Q³ α-cristobalite SiO2(101) surface (4.9 SiOH nm⁻²), band of the antisymmetric deformation of CH3 bonded to C (6 modes per cell) at the reacting site after the step O-HfCl3* + tBuOH → O-HfCl2(OtBu)* + HCl (earlier: HfCl4 binds at O-H and loses Cl as HCl), 1.6 nm² cell by r²SCAN+rVV10 (remark: such values missed their lab check in r2SCAN+rVV10; the product may have lower forms) => minimum harmonic wavenumber among the band's modes 1461 cm-1, harmonic wave number of the uppermost mode in the band 1504 cm-1, harmonic frequency ω seen with the IR field perpendicular to the surface plane 1498 cm-1, IR frequency in the harmonic approximation, with the E-field along the surface 1493 cm-1
wurtzite aluminium nitride, complex formed by Mg replacing Al and Ti replacing Al (MgAl–TiAl), in its lowest form at each charge by HSE06 (remark: not checked against measurements) => defect relaxation volume in charge state -1 at EF = E_VBM 9.6 Å³, relaxation volume of the defect with charge -1, electron chemical potential at the CBM 2.6 Å³, biaxial strain coefficient of the formation energy ((001) plane, tensile strain positive) in charge state -1, Fermi energy at the valence-band maximum -372 meV/%, dE_f/dε for uniaxial stress ∥ [100] (ε > 0 in tension, q = -1, EF = E_VBM, min. over orientations) -135 meV/%, upper limit over orientations of the formation energy vs. tensile strain slope, uniaxial stress along [100], charge -1, Fermi energy at the valence band edge -127 meV/%
cation–anion codoped Pca2₁ HfO2 (La on 12.5% of cation sites, F on 6.25% of anion sites), stress-free, one quasi-random Hf28La4O60F4 cell, single domain, axis 1 the long one and 3 along the polarization as counted from fluorite by r²SCAN+rVV10 (remark: not checked against measurements) => stiffness matrix element C44 83 GPa, stiffness matrix element C55 84 GPa, stiffness matrix element C66 107 GPa
hydroxylated monoclinic HfO2(-111), with 2.3 terminal OH and 2.3 bridging OH per nm², N atom (in C9H23HfN3; bonded to 2 C and Hf, and to Hf of the surface; one of 2 alike) of the adsorbed product of the step O-Hf(NEtMe)3* + O → O-Hf(NEtMe)2(NMeCHMe)* + OH (earlier: Hf(NEtMe)4 binds at O-H and loses NEtMe as HNEtMe), coverage 0.76 per nm² by PBEsol ΔSCF on r²SCAN+rVV10 geometries (remark: not checked against measurements; the product may have lower forms) => N 1s CLS (reference: N bound to 2 C and 1 Hf in gas-phase TEMAHf) 0.16 eV